Calculated properties

1. a Ge vacancy near the interface of SiO2 on Si0.75Ge0.25(110) strained to Si, 6.8 Å into the Si0.75Ge0.25 from interface 1, at a site bonded to 1 Ge + 3 Si, Fermi level at the VBM of Si0.75Ge0.25, against Ge: r2SCAN meta-GGA (remark: one site in one model; the defect moves or rebonds away from this site; not checked against measurements) defect formation energy in charge state -3 5.18 eV
2. amorphous In-Ga oxide (In:Ga = 1:5), Ga atom (with a share of the trapped electrons; neighbours O at 1.92, 1.93, 1.97 and 2.11 Å; nearest metal Ga at 2.50 Å; 1.78 Å from the defect) at an O vacancy holding one H (charge -1; as H on metal; the missing O was bonded to 3 Ga; nearest metals Ga at 1.8 Å, Ga at 1.8 Å, Ga at 2.0 Å, Ga at 3.3 Å and Ga at 3.6 Å): LAK ΔSCF on r²SCAN geometries (remark: not checked against measurements; a learned potential made the glass; metals trap two of the electrons, and in HSE06 such forms are almost never as stable as charge +1; without the cell's charged background, about 0.2 eV higher per unit of positive charge) XPS chemical shift ΔE_b of the Ga 2p level relative to its mean in the defect-free film -0.89 eV
3. amorphous In-Ga-Zn-O (In:Ga:Zn = 4:1:1), O atom (bonded to 3 In and 1 Zn; 2.59 Å from the defect) at interstitial H (charge -1; as H on metal; nearest metals In at 1.9 Å, In at 2.0 Å, In at 2.7 Å, In at 2.9 Å and In at 3.5 Å): r2SCAN meta-GGA (remark: not checked against measurements; a learned potential made the glass; usually not the lowest form at this charge; without the cell's charged background, about 0.2 eV higher per unit of positive charge; with the core hole its sign may differ) O 1s binding energy shift in the initial-state approximation, relative to the O mean in the pristine film -0.13 eV, ΔE_B(O 1s, initial state) with respect to the same site in the defect-free cell -0.07 eV
4. V_Ga near the interface of pseudomorphic Al₀.₅Ga₀.₅N on GaN(0001), 3.5 Å into the Al₀.₅Ga₀.₅N from interface 2, the N-face (0001̄) of GaN against Al₀.₅Ga₀.₅N, site bonded to 4 N: TASK (remark: one site in one model; shallow levels aren't counted) stable charge state q at E_F = E_V (GaN) 0.00 e, charge state with the lowest formation energy for E_F at the CBM of GaN -3 e
5. reaction SiH3CH3* → CH3* + SiH3* on Si-terminated IrSi(011) (axes b < a < c) precovered with 5.1 F per nm², surface cell area 1.57 nm²: harmonic transition-state theory on rev-vdW-DF2 (remark: this method missed its lab check on clean surfaces' barriers; the barrier may be too high, as the path starts above the reactants' lowest state; the surface itself rearranges; the layer rearranges into a higher form than its reference, and a lower one may exist) log10(k_rev/s⁻¹) at 300 °C, per site at unit coverages -18.4, common logarithm of the reaction probability per surface collision from the gas phase at 300 °C, layer blocking not included -23.6
6. clean NiSi(010) surface (indexed in Pnma with b as the shortest axis), C atom (bonded to 3 H and N; one of 6 alike) of intact adsorbed HfCp(NMe2)3, adsorbed at a surface density of 0.44 × 10¹⁴ per cm²: RPBE ΔSCF on r²SCAN+rVV10 geometries (remark: not checked against measurements; the thin slab distorts; the surface is metastable, as it has a lower form) chemical shift ΔE_b of the C 1s core level, vacuum-referenced by adding the adsorbate-free surface's work function, relative to C bound to 3 H and N in an isolated HfCp(NMe2)3 molecule -0.36 eV
7. the gas-phase dissociative electron attachment e⁻ + NiCl2(tmeda) → NiCl2⁻ + tmeda, tmeda: tetramethylethylenediamine: B2GP-PLYP-D3(BJ)//ωB97X-D3(BJ) (remark: not checked against measurements) 0 K thermochemical threshold energy -0.87 eV
8. 3-atom Ru cluster on Ru(0001), with a full layer of H in fcc hollows, lowest-energy isomer located, incl. any surface reaction: RPBE (remark: the same calculation in r2SCAN+rVV10 missed its lab check; it reacts with the surface, and a lower structure may well be missing) −E_form per atom of the adsorbed cluster, relative to isolated adatoms (positive = stable) 1.04 eV
9. amorphous gallium-zinc oxide (1:2 Ga:Zn), O atom (bonded to 1 Ga and 2 Zn; 2.83 Å from the defect) at an O vacancy (charge 0; the missing O was bonded to 2 Ga and 1 Zn; nearest metals Zn at 1.5 Å, Ga at 1.9 Å, Ga at 2.4 Å, Ga at 2.9 Å and Zn at 3.2 Å): r2SCAN meta-GGA (remark: such values missed their lab check; a learned potential made the glass; includes a lasting rearrangement of the glass) ¹⁷O quadrupolar coupling constant C_Q 4.80 MHz, EFG asymmetry parameter η 0.30
10. bixbyite indium sesquioxide, Br atom occupying an O lattice site, spin state with total moment 0 μB for defect charge +3 and 1 μB for defect charge +2: HSE06 hybrid DFT (remark: the host itself traps this carrier about as well) (+3/+2) defect level above the top of the valence band 0.34 eV, (+3/+2) defect level below the bottom of the conduction band 2.26 eV
11. zinc telluride (ZnTe), Sr atom occupying a Zn lattice site: r²SCAN+rVV10 with HSE06 band edges (remark: a further charge may be stable) only stable charge state 0.00 e
12. Ni2Al3 (P-3m1), Nb on Al's site, the lowest of the inequivalent sites, rich limits set by the pure elements or spontaneous vacancies, ignoring other compounds: optB86b-vdW on r²SCAN geometries (remark: not checked against measurements) solution energy of Nb under Ni-rich conditions, relative to bulk Nb 0.68 eV, solution energy of Nb under Al-rich conditions, relative to bulk Nb 1.71 eV
13. reactant-complex minimum on the gas-phase potential energy surface for the oxidative addition IrH(PF₃)₃ + N₂H₄ → IrH(NH₂)₂(PF₃)₃, 2S+1 = 1: PBE0-D3(BJ)//ωB97X-D3(BJ) (remark: not checked against measurements; strong spin-orbit coupling is left out) H(298 K) − ΣH(free reactants, 298 K) -87.7 kJ mol⁻¹
14. wurtzite AlN (P63mc), Ti on Al's site next to Y on Al's site, charge -1, spin 1, about Cs symmetry, nucleus: Al with 4 N at 1.81 to 1.92 Å, 3.32 Å from the atom with the most spin, mean of 2 alike: PBEsol on HSE06 geometries (remark: the isotropic part lacks core polarization) ²⁷Al isotropic hyperfine coupling constant 12.4 MHz, ²⁷Al dipolar hyperfine coupling b (A_∥ = a_iso + 2b) 0.70 MHz
15. AlH(CH₃)₂* → Al(CH₃)₂* + H* on Al/Sc-terminated Al₃Sc(111) with 4.3 preadsorbed N(CH₃)₂ per nm², surface cell area 1.16 nm²: optB88-vdW//rev-vdW-DF2 (remark: the same calculation in rev-vdW-DF2 missed its lab check on clean surfaces' barriers; any barrier to entering the layer is left out) E_a,app (from the gas-phase reactant) -1.39 eV
16. bare Nb(110), ordered monolayer of the phosphonic acid C6H7O3P (R-PO(OH)2 → RPO3H* + ½ H2, R = phenyl), 4.34 molecules per nm², 2 per cell: BEEF-vdW on rev-vdW-DF2 geometries (remark: not checked against measurements) monolayer formation energy per molecule from the uncoated substrate and the vapor (negative values favorable) -2.79 eV, substrate work function before coating 4.68 eV
17. zincblende SiGe, Ag atom occupying a Si lattice site, an ordered alloy, charge 0, spin 1/2, about Cs symmetry, nucleus: Si with 4 Ge at 2.37 to 2.41 Å, 2.37 Å from the atom with the most spin, mean of 2 alike: r²SCAN on HSE06 geometries (remark: not the lowest state that a search found; not HSE06's ground state; may be spin-contaminated; sensitive to the k-mesh; rough, as it's sensitive to the k-mesh; the isotropic part lacks core polarization) A_iso(²⁹Si) -10.9 MHz, axial spin-dipolar term b of the ²⁹Si A-tensor (A∥ = a_iso + 2b) -3.97 MHz
18. magnesia (MgO), Os atom occupying a Mg lattice site, spin state with total moment 1 μB for defect charge +1 and 0 μB for defect charge 0: HISS (remark: such values missed their lab check) Franck–Condon energy E_FC in final charge state +1, from the ground-state geometry of initial charge state 0 1.24 eV, Huang–Rhys factor S for relaxation in charge state +1 from the geometry of charge state 0 15, effective vibrational energy ħΩ of the charge +1 state along the +1/0 configuration coordinate 80 meV, Franck–Condon energy E_FC in final charge state 0, from the ground-state geometry of initial charge state +1 1.27 eV, Huang–Rhys factor S for relaxation in charge state 0 from the geometry of charge state +1 16, effective vibrational energy ħΩ of the charge 0 state along the +1/0 configuration coordinate 79 meV
19. aluminum on Ni sites in the NiAl(110) / Si-terminated 3C-SiC(111) coincidence interface, interface area per antisite atom 1.16 nm², commensurate at 10:14 surface cells, 10.9° twist, SiC strains 1.4% / -0.6%: RPBE (remark: the same calculation in r2SCAN missed its lab check; an idealized interface, with no sites tried inside the SiC; includes a transfer of charge that parted faces wouldn't have) Rice–Wang ΔW per antisite atom segregated to the SiC fracture surface (negative if embrittling) -1.13 eV
20. the aqueous cleavage of the Ti-N bond of Ti(OH)3-NHTi(OH)3 (a cluster model of the oxidised surface of a nitride of Ti) by acid hydrolysis with H3O⁺, 3 further explicit waters, etchant at 1 mol/L, hydrolysis: ωB97M-V/SMD//B3LYP-D4 (remark: this method missed its lab check; includes the metal's uptake of water; the metal may hold too few waters; forms with a further bridge, which can be much lower, were left out) Gibbs free energy of the reactant complex relative to the separated reactants at 25 °C -47.3 kJ mol⁻¹, Gibbs energy ΔG of the post-reactive complex relative to the reactants at infinite separation (25 °C) -108.4 kJ mol⁻¹
21. the aqueous conversion of [Pb(CH2N5)2(H2O)3] (square pyramidal, singlet, ligand bound by 2 ring N) to [Pb(CH2N5)2(H2O)2] (seesaw, singlet, ligand bound by 2 ring N), balanced by liquid water; ligand, in any protonation state: 5-aminotetrazolate: ωB97M-V/SMD//B3LYP-D4 with 12 explicit outer waters and a learned potential's vibrations (remark: not checked against measurements; unsure by about 10 kJ/mol) standard free energy change ΔG° at 25 °C 3.0 kJ mol⁻¹
22. amorphous In-Zn oxide (In:Zn = 2:1), In atom (neighbours O at 2.06, 2.13, 2.20 and 2.21 Å; H at 1.77 Å; nearest metal Zn at 3.24 Å; 1.77 Å from the defect) at an O vacancy holding two H (charge +2; as one H on metal and a hydroxyl; the missing O was bonded to 4 In; nearest metals In at 2.1 Å, In at 2.3 Å, In at 2.3 Å, In at 2.7 Å and Zn at 3.7 Å): LAK on r²SCAN geometries (remark: such values missed their lab check, which had only other elements; a learned potential made the glass) ¹¹⁵In quadrupolar coupling constant C_Q -237 MHz, EFG asymmetry parameter η 0.17
23. amorphous HfO₂ on an amorphous InGaZnO₄ substrate, O atom (bonded to 2 Zn at 1.90 Å and 1 In at 2.01 Å; 2.5 Å from the defect's centre; 0.3 Å into the amorphous InGaZnO4 from the interface) at an O vacancy (charge 0; 2.4 Å into the amorphous InGaZnO4 from the interface) in a stack: r²SCAN ΔSCF on HSE06 geometries (remark: atoms' shifts narrowly missed their lab check; one small model of the interface; includes a wider rearrangement of the stack; atoms move off their sites) O 1s binding energy shift with respect to the same atom without the defect 0.25 eV
24. α-cristobalite SiO₂(101) surface with 4.9 single silanols/nm², etch step (*O)3SiF + HF(g) + H2O(g) → (*O)2SiF2 + *OH + H2O(g) (HF breaking the Si-O back bond, with H2O as the proton's relay; biaxially strained by -4%), 1.50 nm² surface cell: HSE06-D3(BJ)//r²SCAN+rVV10 with a ωB97M-V cluster correction (remark: r2SCAN+rVV10 missed its lab check on barriers; a better way to the gas may need less) max(E_later − E_earlier) over all pairs of states on the reaction pathway, desorption included 1.47 eV
25. an extra O atom in amorphous Ti42C17N41, in one cell, at the highest saddle of the easiest endless path, with nearby atoms Ti 1.85, Ti 2.02, Ti 2.12 Å away, without zero-point energy: PBEsol on rescaled r²SCAN geometries (remark: not checked against measurements; an unconverged hop may be higher; for H in metallic glasses such barriers are mostly above the measured ones; a learned potential made the glass) permeation activation energy (per atom, referenced to gas-phase triplet O₂) -0.43 eV
26. single magnesium adatom on the silicon (100)-(2×1) surface with one chlorine atom bonded to every dimer atom: HSE06+D3(BJ)//r²SCAN+rVV10 (remark: the same calculation in r2SCAN+rVV10 missed its lab check on metal adatoms; the adatom is metastable, as it's lower once it enters or rearranges the surface; may depend on the cell and k-mesh) adatom adsorption energy, E_ads = E(slab+atom) − E(slab) − E(atom) -1.134 eV
27. sapphire (aluminium oxide), Nb atom occupying an Al lattice site, spin state with total moment 0 μB for defect charge +2 and 1 μB for defect charge +1: HISS (remark: such barriers missed their lab check, and real ones can be far lower) classical barrier to hole trapping by the defect in charge state +1, from configuration-coordinate curves 1.60 eV, Marcus barrier for hole capture in charge state +1 1.36 eV
28. unsupported 6-cation-layer (010) slab cleaved from ferroelectric o-Hf₀.₅Zr₀.₅O₂ (Pca21), (1×2) surface cell, no adsorbates, polar axis along [001], Hf and Zr on alternating planes: r²SCAN+rVV10 (remark: not checked against measurements; it may have no barrier to the lower form; only metastable) mean M–(μ_2-O) bond distance on the face with the higher vacuum energy level 1.97 Å, average Bader charge of O bonded to 2 cations at the surface with the higher vacuum level -1.23 e, mean M–(μ_3-O) bond distance on the face with the higher vacuum energy level 2.12 Å, average Bader charge of O bonded to 3 cations at the surface with the higher vacuum level -1.35 e, mean M–(μ_4-O) bond distance on the face with the higher vacuum energy level 2.24 Å, average Bader charge of O bonded to 4 cations at the surface with the higher vacuum level -1.37 e
29. clean (0001) surface of β-Si₃N₄, surface N atom (bonded to 2 Si, and to B of the adsorbate; 0.2 Å below the adsorbate-free surface's top heavy atom) beside reacted BF3 (split into BF2 (on N and Si) and F (on Si)), adsorbed at a surface density of 0.67 × 10¹⁴ per cm²: PBEsol ΔSCF on r²SCAN+rVV10 geometries (remark: its lab check passed, but had no case like this; the surface is metastable, as it has a lower form; other products may be lower) N 1s BE (vs. E_vac of the adsorbate-free surface, one-point calibration to experiment) 404.43 eV, ΔBE(N 1s) vs. the substrate peak 1.62 eV
30. aqueous [VO(C4H4O6)(OH)(H2O)2], octahedral, singlet, ligand bound by 1 alcohol O and 1 carboxyl O, protonated at alcohol O and carboxyl O; ligand, in any protonation state: L-tartrate: B3LYP-D4/C-PCM with 12 explicit outer waters mean bond length from V to the ligand's alcohol O 1.830 Å, V–O(ligand carboxyl) bond distance (mean) 2.025 Å, mean V–O(oxido) bond length 1.581 Å, mean V–O(hydroxo) distance 1.760 Å, ⟨r(V–OH2)⟩ 2.301 Å, number of hydrogen bonds accepted from the solute by outer-shell water molecules 5
31. Sr₄Ti₃O₁₀ in the Ruddlesden-Popper structure with 1 substitutional Ba on the Sr sublattice per 2-formula-unit cell, stress-free, space group Amm2, the ideal Ruddlesden-Popper cell's axes a ≤ b: r²SCAN+rVV10 (remark: not checked against measurements; includes local shifts around the defects) site-averaged Ti polar displacement δ_a 0.000 Å, b component of the average Ti polar displacement 0.000 Å, mean Ti polar displacement along the c axis 0.002 Å, ionic polarization P_ion (nominal charges) 0.5 μC cm⁻²
32. amorphous In-Ga oxide (In:Ga = 1:2), In atom (neighbours O at 2.07, 2.15, 2.23 and 2.27 Å; nearest metal Ga at 3.15 Å; 5.0 Å from the defect) at an O vacancy holding one H (charge 0; as H on metal; the missing O was bonded to 3 Ga; nearest metals Ga at 1.6 Å, Ga at 2.2 Å, Ga at 2.6 Å, Ga at 2.8 Å and Ga at 3.1 Å): LAK on r²SCAN geometries (remark: a learned potential made the glass; this form is never the stable one in HSE06) integrated s spin density within the atom's PAW sphere 0.062 electrons, atomic p spin population (PAW sphere) 0.044 electrons, net spin of d character in the atom's projector augmented-wave sphere 0.007 electrons